Calculated properties

## ScFe4AlN2 [P-6m2, No. 187]
MACE-MPA-0 (machine-learned potential) results
remark: not the ground state
stiffness matrix element C11: 51.80 GPa
stiffness matrix element C12: 243.5 GPa
stiffness matrix element C13: 112.8 GPa
stiffness matrix element C33: 279.0 GPa
stiffness matrix element C44: 33.75 GPa